Calculated properties

NiCu<sub>3</sub> [P4/mmm], (110) slab, 7.1 Å thick layer; r2SCAN; average DOS within approximately ±0.2 eV of the Fermi level: 0.574 states/eV per atom
Mg<sub>2</sub>ZnO<sub>3</sub> [P4/mmm], Cd<sub>Zn</sub>, site fraction 1/8; PET-MAD-S 1.6+D3(BJ) (machine-learned potential); substitution energy E<sub>sub</sub>: 1.40 eV
Zr<sub>4</sub>NiS<sub>8</sub> [C2/m], (100) slab, 4.2 Å thick layer; PBEsol+DMFT; maximum long-time d-shell magnetic moment in the paramagnetic phase: 0.208 μ_B; maximum short-time (τ = 0) d-shell moment: 0.966 μ_B; QP mass enhancement: 1.111
LaCu<sub>7</sub>O<sub>12</sub> [Im-3], Zn<sub>Cu</sub> (6-fold site), site fraction 1/14; optPBE-vdW (remark: doubtful: it includes the strain energy of another functional's geometry); substitution energy E<sub>sub</sub>: -1.14 eV